Computed values

HfCoSi (space group F-43m, no. 216) was studied in DFT (PBEsol), where its single-crystal elastic constant C12 equals 116.5 GPa, its single-crystal elastic constant C44 equals 38.23 GPa, its largest local magnetic moment (spin contribution) equals 0.414 μ_B, its Poisson's ratio (Hill) equals 0.363, its longitudinal acoustic velocity (polycrystalline average) equals 4.970 km s⁻¹ and its polycrystalline transverse sound velocity equals 2.304 km s⁻¹.

P substituting for S (next to 3 Mo) in TiMoS4 (space group P-6m2) (1 in 16) was studied in rev-vdW-DF2, where its mean density of states in a window of roughly ±0.4 eV centred on EF equals 0.362 states/eV per atom.

Within DFT-LDA, the (001) surface of marcasite iron disulfide (space group Pnnm, no. 58) (8.5 Å film) (remark: doubtful) is found to have an electron work function of 5.29 eV.

The (100) surface of WMoSi4 (space group C2/m) (3.9 Å film) was studied in DFT-LDA, where its mean nearest-neighbour (NN) spacing equals 2.480 Å, its slab thickness between the outermost nuclei equals 2.439 Å and its minimum distance between any two atoms equals 2.439 Å.